DFT results

formula  symmetry  theory  result  expt.
Ag2O3  Fdd2  r²SCAN  mass per unit volume 7.00 g/cm3; atomisation energy per atom 2.90 eV atom⁻¹  density = 7.084 g/cm³
monoclinic Mg2Au3TaO6  #12  HSE  computed minimum vertical gap between the valence and conduction bands 2.11 eV  -
orthorhombic Ni2BeSi  #31  r²SCAN  shear modulus G 74 GPa; modulus of elasticity in tension 199 GPa  -
hexagonal YTeF  #187  r2SCAN+rVV10  volume per atom 20.9 Å3/atom  -